Calculated properties

crystal  symmetry  system  functional  result
Tb4N3  I4/mmm  (100) surface  DFT (r2SCAN)  workfunction 2.17 eV
LuRhO3 perovskite  -  -  DFT (r2SCAN)  net spin moment 0.00 μB/atom
Sr3CeS7  Imm2  -  r2SCAN's bands fitted to HSE06's (with spin-orbit coupling)  energy gap Eg of the band structure used, at the HSE06+SOC level 1.81 eV
CdGa4Sb4Se  Imm2  -  HSE06 with spin-orbit coupling  energy gap Eg from the HSE06 hybrid functional with spin–orbit interaction 0.40 eV; valence-band-edge spin splitting calculated with HSE06 19 meV; linear spin-splitting coefficient at the valence band maximum (HSE06) 1.64 eV Å; relative weight of the Rashba component in the HSE06 valence-band-edge spin texture 69 %; fraction of the valence-band-edge spin texture along a single axis (HSE06) 96 %; HSE06 overall share of valence-band-edge spins along a single axis 91 %
CuZn2AlSe4  I-42m  -  r2SCAN+rVV10  net spin moment 0.00 μB/atom
Rb2Sb4S7  P21/c  -  DD-r2SCANH with spin-orbit coupling  bandgap difference (lowest direct − fundamental, DD-r2SCANH) 0.07 eV
Ti2NbSb  P4/mmm  -  DFT-PBEsol  crystallographic density Dx 7.33 g/cm³; decomposition energy (negative if stable) 10 meV/atom; total DOS at the Fermi energy 0.78 per eV per atom
Cd5TeS4  I-4  temperature: 300  r2SCAN+rVV10  highest principal lattice thermal conductivity (LTC) at 300 K from an r2SCAN phonon BTE calculation 5.16 W m-1 K-1; average lattice thermal conductivity κL at 300 K without isotope scattering (Boltzmann transport equation, r2SCAN) 4.94 W m-1 K-1; Γ_4ph/Γ_total of heat-carrying phonons at 300 K (r2SCAN, BTE) 22.6 %; Λ at κ_cum/κL = 0.5 (r2SCAN phonon BTE, 300 K) 143.6 nm; aa component of the lattice thermal conductivity tensor at 300 K (BTE with r2SCAN force constants) 5.16 W m-1 K-1; phonon thermal conductivity along b at 300 K from r²SCAN Boltzmann transport calculations 5.16 W m-1 K-1